DFT results

| Crystal | Space group | System | Method | Calculated band gap [eV] |
|---|---|---|---|---|
| AlNaPH | P6$_{3}$mc, hexagonal | under 10 GPa | LDA | 1.65 |